formula & symmetry & method & shear modulus [GPa] & elastic modulus [GPa] \\
\hline
MoOF$_{3}$ (molybdenum oxide trifluoride) & Imm2 & r²SCAN+U+rVV10 & 32 & 76 \\